Calculated properties

crystal & case & method & remark & result \\
\hline
fluorine-terminated m-HfO$_2$(001) with a bridging F density of 7.6 nm⁻² & O atom (bonded to H and C, and to Hf of the surface; donating an H bond to O) of intact adsorbed EtOH, at a coverage of 0.95/nm² & PBEsol ΔSCF on r2SCAN+rVV10 geometries & not checked against measurements; one of several forms of this termination; the surface is metastable, as it has a lower form & core-level O 1s binding-energy shift (relative to O bonded to H and C in gaseous EtOH) 0.28 eV \\
T-phase (P42/nmc) ZrO$_2$ (001) film with 6 layers of metal ions and vacuum on both sides & indices based on a 3.6 × 3.6 × 5.2 Å unit cell, F substituted for 1 O per 26 Å² on each face, 2 F per O removed & HSE06 on r2SCAN+rVV10 geometries & not checked against measurements; the film left that phase as it relaxed, and what it became depends on the search & excess energy per surface area (mean of both faces, relative to the crystal and free HF and H2O at 0 K) -0.394 J/m²; energy relative to the bulk monoclinic (P21/c) phase and free HF and H2O at 0 K -10.5 meV per cation \\